Computed values

Within MACE-MPA-0 (machine-learned potential), TiSi (titanium monosilicide) (Cmmm, #65) (+2% uniaxial strain along [010], other dimensions held) is found to have an energy relative to the unstrained structure of 1.795 meV/atom and an axial stress under uniaxial loading (tensile positive) of 1.987 GPa. CoRu7 (Pmmm, #47) (+2.4% biaxial strain in the (001) plane, other dimensions held) was studied in PBE, where its mean distance to the closest neighbouring atom equals 2.626 Å, its shortest Co–X distance (X in the first shell) equals 2.602 Å and its longest Co–neighbour distance in the first coordination sphere equals 2.747 Å. MgZn2Se3 (P3m1) was studied in PBE (remark: doubtful), where its calculated energy gap equals 1.4 eV. Within PBE, CdPbCs2Br6 (P4/mmm, #123) is found to have a harmonic average of the effective mass of holes over crystal directions of 0.214 mₑ.